An O atom (bonded to 2 In and 2 Ga; 3.83 Å from the defect) at interstitial H (charge -1; as H on metal; nearest metals Ga at 1.8 Å, In at 1.9 Å, Ga at 2.7 Å, Zn at 3.0 Å and In at 3.1 Å) in amorphous-phase InGaZnO4 was studied in r2SCAN (remark: not checked against measurements; a learned potential made the glass; usually not the lowest form at this charge; without the cell's charged background, about 0.2 eV higher per unit of positive charge; with the core hole its sign may differ), where its initial-state ΔBE(O 1s) vs. the O mean in the defect-free film equals -0.39 eV and its change in the atom's initial-state O 1s binding energy on introducing the defect equals -0.29 eV.
Within HSE06-D3(BJ)//r²SCAN+rVV10, the reaction O-H* + SiMe3(NMe2) → O-SiMe2(NMe2)* + CH4 (first ligand exchange) on amorphous SiO2 with 4.1 OH/nm² (1.45 nm² supercell) (remark: not checked against measurements; one patch of a glass that a learned potential made) is found to have a precursor-state adsorption energy before reaction (negative = bound) of -1.11 eV, an energy of reaction between isolated reactants and isolated products of -1.89 eV, a reaction energy for the lowest-energy site found, between separated reactants and separated products of -2.16 eV, a reaction energy to the adsorbed product state, referenced to the separated reactants, before desorption of -2.11 eV and a ΔE_des of the gaseous product of 0.22 eV.